Calculated properties

Compound  System  Functional  Remark  Co Hirshfeld charge (first product) [e]
gas-phase abstraction Co(Me-amd)2 + H → Co(CH3NC(CH2)NCH3)(Me-amd) + H2  Me-amd: N,N'-dimethylacetamidinate  ωB97X-D3(BJ)  a ground state's spin is unsure  0.37